Calculated properties

- monoclinic Tl₂ZrCl₄Br₂ (space group C2/m): HISS average electron effective mass 1.75 m_0
- Cd3Hg2S3Se2 (space group C2): r²SCAN average electron effective mass 0.07 m_0
- monoclinic In₃Ga₃S₂Te₄ (space group Cm), 2D slab, thickness 1 layer: LDA average electron effective mass 0.31 m_0
- orthorhombic Cs₄CuAg₃O₄ (space group Fmm2): r2SCAN+D3(BJ) average electron effective mass 0.40 m_0
- triclinic Y₃CuO₆ (space group P1̄): r²SCAN average electron effective mass 2.02 m_0
- monoclinic MgSiO₃ (space group Cm): GGA-PBEsol average electron effective mass 0.39 m_0
- wurtzite AlAs (space group P63mc): GGA-PBEsol average electron effective mass 0.29 m_0 [observed: AlAs (F-43m): electron mass 0.35 m_e (density-of-states, approximate)]
- monoclinic Pt₃SeS₅ (space group Cm), 2D slab, thickness 1 layer: mTASK (remark: doubtful) average electron effective mass 0.63 m_0
- Rb2PdF3Cl (space group Amm2): r2SCAN+SOC (remark: doubtful) average electron effective mass 2.23 m_0
- tetragonal MgLa₂SiO₆ (space group I4/m): GGA-PBEsol average electron effective mass 0.57 m_0
- rhombohedral HfPt₂S₆ (space group R3̄), 2D slab, thickness 1 layer: r2SCAN+D3(BJ) average electron effective mass 0.93 m_0
- rhombohedral CrS₂ (space group R3m), 2D slab, thickness 1 layer: LDA average electron effective mass 0.87 m_0
- tetragonal MgPbP₂ (space group I4̄2d): r2SCAN+D3(BJ) average electron effective mass 0.11 m_0
- tetragonal BaSrGe₂N₄ (space group I4̄): AM05 average electron effective mass 0.31 m_0
- Ca2LaTaO6 (space group C2/m): vdW-DF-C09 average electron effective mass 0.76 m_0
- InSb5Te9 (space group P31m): r2SCAN+D3(BJ) (remark: doubtful: the gap is so narrow that the bands may be inverted) average electron effective mass 0.23 m_0
- trigonal RbIrPoO₆ (space group P312): r2SCAN+rVV10 (remark: doubtful) average electron effective mass 1.14 m_0
- tetragonal Sr₂ZnO₂I₂ (space group I4/mmm), 2D slab, number of layers: 2: EV93 average electron effective mass 0.39 m_0
- triclinic Rb₂TeSeS₄ (space group P1): optB88-vdW average electron effective mass 0.88 m_0
- GeSiO4 (space group Cc): GGA-PBEsol average electron effective mass 0.53 m_0
- tetragonal Sr₄Sb₂O (space group I4mm): r²SCAN average electron effective mass 0.24 m_0
- Mg6S5Se (space group C222): HLE17 average electron effective mass 0.31 m_0
- tetragonal Cu₂CrS₄ (space group P4̄2m): LDA+U average electron effective mass 2.08 m_0
- ZrS2IBr (space group P-1): LDA average electron effective mass 1.96 m_0